Calculated properties

## NbFeLaBaO₆ in I4̄
r2SCAN+U shifted to the HSE06 gap results
calculated energy difference ΔE (absorption onset minus band gap): 0.27 eV
lowest photon energy with direct absorption coefficient α_dir ≥ 10 μm⁻¹: 3.93 eV
589 nm absorption coefficient due to k-conserving transitions: 0.00 per μm
ideal PCE at 0.5 μm absorber thickness (direct transitions only): 7.7 %

## La₃GeS₆ in Cmc2₁
DFT-HSE06 results
magnitude of the largest Ge magnetic moment within atomic spheres: 0.15 Bohr magnetons
magnitude of the largest S magnetic moment within atomic spheres: 0.14 Bohr magnetons

## Cs3NaCe3Te8 in R-3m
r2SCAN+rVV10 results
calculated energy band gap: 0.5 eV

## RbC₂O₂ in C2/m
DFT-HSE06 results
calculated smallest valence-to-conduction band separation at the same k-point: 4.32 eV
calculated Eg (with SOC): 4.20 eV

## ThSrN₂ in P6₃/mmc
DFT-HSE06 results
calculated energy band gap: 1.8 eV

## PaNa₃S₄ in Cmmm
DFT-r2SCAN results
energy separation ΔE to the next valence band: 0.11 eV

## TlCs₂HCl₆ in I4mm
r2SCAN+rVV10 results
Cs 5p PDOS per atom integrated over occupied states: 6.0
VBM-referenced center of mass of the occupied Cs 5p partial DOS: -5.94 eV
Tl 6s PDOS per atom integrated over occupied states: 1.0
VBM-referenced center of mass of the occupied Tl 6s partial DOS: -5.72 eV
Tl 6p PDOS per atom integrated over occupied states: 1.4
H 1s PDOS per atom integrated over occupied states: 0.4

## Pd₁₁V in Cmmm
DFT-r2SCAN results
magnetic moment: 0.0 μ_B/atom

## Pu₃CrRb₂O₁₂ in C2/m
r2SCAN+U results
local magnetic moment on Cr: 2.24 Bohr magnetons

## Ba3Fe2MoO9 in P-3m1
r2SCAN+U shifted to the HSE06 gap results
static index of refraction (electronic only): 2.30
high-frequency dielectric constant ε∞: 5.28
n at 589 nm: 2.41
Δn(λ → ∞): 0.023
589 nm birefringence: 0.028
constringence: 14

## InScLi₂O₄ in P2/m
DFT-r2SCAN results
mean atomic volume: 11 Å3/atom

## Sn₂ScCa in Amm2
DFT-r2SCAN results
main component Vzz of the EFG tensor at Ca: -0.61 ×10²¹ V/m²
asymmetry parameter of the electric field gradient at Ca: 0.10
Ca quadrupolar coupling magnitude: 0.603 MHz
highest zero-field quadrupole resonance frequency of the Ca nuclei: 0.129 MHz
main component Vzz of the EFG tensor at Sc: -0.21 ×10²¹ V/m²
asymmetry parameter of the electric field gradient at Sc: 0.87

## Mo₆AgTe₆ in C2/m
r2SCAN+rVV10 results
unscreened free-electron (Drude) plasma energy: 1.40 eV
lowest bare plasma energy over all polarisations: 0.69 eV
lowest plasmon energy ħω_pl: 16.92 eV
threshold photon energy ħω_ib for interband absorption: 0.41 eV
opaque-surface solar absorptance α_sol: 57 %
daylight transmittance of a 10 nm film: 26 %

## L12 Au₃Ag in Pm3̄m
DFT-r2SCAN results
mean atoms-in-molecules (AIM) charge on Ag: 0.30 e
mean atoms-in-molecules (AIM) charge on Au: -0.10 e

## TcMnO₄Br in C2/m
r2SCAN+U results
electron band mass: 8.60 m_e

## Ce₅Cm₃N₈ in R3̄m
DFT-r2SCAN results
mean atoms-in-molecules (AIM) charge on Ce: 1.79 e
mean net Bader charge per curium atom: 1.69 e
mean atoms-in-molecules (AIM) charge on N: -1.76 e

## In₃Rh₂La₃Ge in P6̄2m
DFT-r2SCAN results
ωp: 2.79 eV
square root of the mean-square Fermi velocity: 4.01 ×10⁵ m/s
ρ0λ product: 27.9 ×10⁻¹⁶ Ω m²
ωp,min: 2.60 eV
max. plasma freq.: 3.13 eV
product of resistivity and electron mean free path along the most favourable axis: 23.7 ×10⁻¹⁶ Ω m²

## Bi₄Sr₃BaO₁₂ in P1
r2SCAN shifted to the HSE06 gap results
calculated energy difference ΔE (absorption onset minus band gap): 0.90 eV
lowest photon energy with direct absorption coefficient α_dir ≥ 10 μm⁻¹: 2.02 eV
589 nm absorption coefficient due to k-conserving transitions: 38 per μm
ideal PCE at 0.5 μm absorber thickness (direct transitions only): 10.5 %

## La2MgRh3As4 in P-4m2
DFT-r2SCAN results
N(EF): 0.37 per eV per atom

## AuCu3-type Sn₃Gd
DFT-r2SCAN results
mean atoms-in-molecules (AIM) charge on Gd: 1.41 e
mean atoms-in-molecules (AIM) charge on Sn: -0.47 e

## AlSbO4 in I41md, 121Sb Mössbauer spectrum
DFT-r2SCAN results
Sb Mössbauer isomer shift with respect to InSb: 8.54 mm/s
electric quadrupole interaction parameter eQV_zz for antimony: 2.60 mm/s
main component Vzz of the EFG tensor at Sb: -5.92 ×10²¹ V/m²
asymmetry parameter of the electric field gradient at Sb: 0.84

## ZnCoLa in C2/m
DFT-r2SCAN results
remark: metallic, and in good metals electrons carry most of the heat
B/G: 2.98
vl: 3.36 km s⁻¹
transverse elastic wave velocity vt: 1.62 km s⁻¹
average elastic wave velocity vm: 1.82 km s⁻¹
Debye temperature TD: 197 K
minimum lattice thermal conductivity κ_min: 0.49 W/m-K

## Rb2NaFeO4 in C2
r2SCAN+U results
electron band mass: 20.00 m_e

## AuIrMg₂ in Fm3̄m
DFT-r2SCAN results
N(EF): 0.36 per eV per atom